Calculated properties

We ran detailed balance with unit sticking on optB88-vdW//rev-vdW-DF2 on 1,3-cyclohexadiene adsorbed on Mo(110) (chd: 1,3-cyclohexadiene) (remark: the same calculation in rev-vdW-DF2 missed its lab check on binding energies) and found that its log10 of the desorption rate constant in s⁻¹ (200 °C) is -8.4, its log10 of the desorption rate constant in s⁻¹ (300 °C) is -3.8 and its log10 of the desorption rate constant in s⁻¹ (400 °C) is -0.6.